DFT results

r²SCAN gives BaTi<sub>2</sub>Ge<sub>2</sub>Te<sub>3</sub> [Cmcm] a modulus of elasticity in shear of 22 GPa and a Young's modulus of elasticity of 56 GPa.
r²SCAN predicts that Ir<sub>3</sub>Sn<sub>2</sub>Sb [P-62m] has a modulus of elasticity in shear of 70 GPa and a Young's modulus of elasticity of 184 GPa.
r²SCAN predicts that Sr<sub>2</sub>Pb [Pnma] has a modulus of elasticity in shear of 15 GPa and a Young's modulus of elasticity of 38 GPa.
r²SCAN+rVV10 predicts that Tl<sub>3</sub>PbZrTe<sub>4</sub>I [P2<sub>1</sub>/c] has a modulus of elasticity in shear of 17 GPa and a Young's modulus of elasticity of 44 GPa.